[PBEsol] TaSi2 in P3212, Ru substituting for Si, 1 in 18: substitutional energy = 1.79 eV
[PBEsol] Li2Sn2Se3 in P-1, magnesium substituting for lithium, 1/10 substitution: substitutional energy = 0.54 eV
[r2SCAN] CsRbSn2O3 in R-3m, phosphorus substituting for oxygen, 1/12 substitution: substitutional energy = 4.88 eV
[PBEsol] LaAuZn2Si in C2, antimony substituting for silicon, 1/5 substitution: substitutional energy = 0.01 eV